Cs4Cl3 (P4/mmm) by PBE => net spin moment 0.00 μ_B/atom
BaCa2Cl6 (C2/c) by r²SCAN+rVV10 => net spin moment 0.00 μ_B/atom
BiAuSeCl2 (Cmcm) by r²SCAN+D3 => net spin moment 0.00 μ_B/atom
Ba7MnHgGe (P4/nmm) by r²SCAN => net spin moment 0.04 μ_B/atom
Cs2AuOF (Cmcm) by HSE06 => net spin moment 0.00 μ_B/atom
Ni8B4H3 (P-42m) by r²SCAN => net spin moment 0.00 μ_B/atom
Y4NiSb4 (Immm) by r²SCAN => net spin moment 0.00 μ_B/atom
wurtz-stannite Li2CdSnS4 by r²SCAN => net spin moment 0.00 μ_B/atom
half-Heusler ZrIrAs (F-43m) by r²SCAN => net spin moment 0.00 μ_B/atom
NbNS (R-3m) by r²SCAN+rVV10 => net spin moment 0.00 μ_B/atom
Li2SiSe3 (Cmc21) by PBE => net spin moment 0.00 μ_B/atom
Ra3PtSn (Pnma) by r²SCAN => net spin moment 0.00 μ_B/atom
zirconium pyrovanadate (R-3) by r²SCAN => net spin moment 0.00 μ_B/atom
TiIrSn (F-43m) by PBE => net spin moment 0.11 μ_B/atom
Be(H2PO2)(OH) (I212121) by PBE => net spin moment 0.00 μ_B/atom
Cr3TeBr7 (P3m1) by r²SCAN (remark: the magnetic order is undecided) => net spin moment 0.82 μ_B/atom
Ba2PCl (Pnma) by r²SCAN+rVV10 => net spin moment 0.00 μ_B/atom
Ag2PaF7 (C2/c) by r²SCAN+rVV10 => net spin moment 0.00 μ_B/atom
CsCl-type TiZn by r²SCAN+rVV10 => net spin moment 0.00 μ_B/atom
Y2Pt3Ge (P63/mmc) by r²SCAN => net spin moment 0.00 μ_B/atom
RbTcF5 (P4/mmm) by HSE06+D3 => net spin moment 0.00 μ_B/atom
Ba2Ag2ZnO2Se2 (Cmce) by r²SCAN+rVV10 => net spin moment 0.00 μ_B/atom
diruthenium phosphide (Pnma) by r²SCAN => net spin moment 0.00 μ_B/atom
Cs2CuTaS4 (Fddd) by HSE06 => net spin moment 0.00 μ_B/atom